{"formula": "NaF(100)/Ca3PN(100), coincidence cell 3", "xc": "r2SCAN+rVV10", "work of separation [J/m²]": 0.546, "shortest distance across [Å]": 2.33, "interface dipole [eV]": -0.677}